DFT results

## TiGa3N4 (Pm-3m)
GGA-PBE results
N(E) within ~0.2 eV of EF: 0.280 states/eV per atom
GH: 104.7 GPa
Hill-averaged Young's modulus: 268.2 GPa
elastic constant C11: 311.0 GPa
elastic constant C12: 150.1 GPa
elastic constant C44: 124.9 GPa